[r2SCAN] orthorhombic CdBa2As2(010) surface (Cmc21): surface energy = 0.64 J/m²
[r²SCAN+rVV10] monoclinic SnZnSbAs(10-1) surface (Cc): surface energy = 0.66 J/m²
[r²SCAN+U] double perovskite MnMgLa2O6(100) surface: surface energy = 1.49 J/m²
[r2SCAN] Sc4AlN3 (P63/mmc), (10-12) surface: surface energy = 1.74 J/m²
[r2SCAN] monoclinic FeSiB(11-2) surface (C2/m): surface energy = 1.99 J/m²
[r2SCAN] orthorhombic tetraindium triselenide(010) surface (Pnnm): surface energy = 0.21 J/m²
[r2SCAN] orthorhombic Hg2CoLa6(013) surface (Amm2), spin-restricted: surface energy = 0.81 J/m²
[r2SCAN] Fe8Co (I4/mmm), (301) surface: surface energy = 2.58 J/m²
[PBEsol] cubic ZnV3(211) surface (Pm-3n): surface energy = 2.40 J/m²
[r²SCAN+U] MgNiO2 (P4/mmm), (001) surface: surface energy = 1.15 J/m²
[r2SCAN] orthorhombic ordered Ba0.4Sr0.4Ca0.2TiO3(111) surface (Amm2): surface energy = 1.22 J/m²
[r2SCAN] cubic Al2Nb3C(110) surface (P4132): surface energy = 2.38 J/m²
[r²SCAN+rVV10] BaPb2Bi2 (I4/mmm), (101) surface: surface energy = 0.32 J/m²
[r2SCAN] monoclinic CdCu2SiTe2S2(100) surface (C2): surface energy = 0.27 J/m²
[r2SCAN] hexagonal ScYB4(10-11) surface (P6/mmm): surface energy = 2.41 J/m²
[r2SCAN] hexagonal TiHf2N(10-12) surface (P63/mmc): surface energy = 2.08 J/m²
[r²SCAN+rVV10] tetragonal tin diselenide(112) surface (I-42d): surface energy = 0.52 J/m²
[r2SCAN] trigonal Zr6N(2-1-11) surface (P-31m): surface energy = 1.77 J/m²
[r2SCAN] niter (potassium nitrate), (201)-oriented surface: surface energy = 0.17 J/m²
[r2SCAN] cubic Cu3Dy3Sb4(321) surface (I-43d) (remark: may be polar): surface energy = 1.15 J/m²
[r2SCAN] monoclinic CsSb2F7(010) surface (C2/c): surface energy = 0.15 J/m²
[r2SCAN] Ni2TiSi (Fm-3m), (311) surface, no spin: surface energy = 2.02 J/m²
[r2SCAN] orthorhombic Sn3Au2Ba3(010) surface (Cmcm): surface energy = 0.56 J/m²
[r²SCAN+rVV10] CsLaCdTe3 (Cmcm), (130) surface: surface energy = 0.36 J/m²